4H-SiC (P6₃mc), Mo at the Si position, 4H polytype, charge -1, spin 3/2, on the quasi-cubic site of Si, about Cs symmetry, nucleus: Si with 4 C at 1.83 to 1.89 Å, 3.12 Å from the atom with the most spin, mean of 2 alike | DD-PBE0 on HSE06 geometries (remark: the isotropic part lacks core polarization) | isotropic ²⁹Si hyperfine coupling a -13.4 MHz | axial ²⁹Si hyperfine coupling b (A∥ = a + 2b) -0.89 MHz
diamond cubic Si (Fd-3m), Se on Si's site next to Se on Si's site, charge +1, spin 1/2, about D3d symmetry, nucleus: Si with 4 Si at 2.35 to 2.37 Å, 3.74 Å from the atom with the most spin, mean of 12 alike | PBEsol on HSE06 geometries (remark: probably depends on the cell's size; sensitive to the k-mesh; the isotropic part lacks core polarization) | isotropic ²⁹Si hyperfine coupling a -10.8 MHz | axial ²⁹Si hyperfine coupling b (A∥ = a + 2b) -0.44 MHz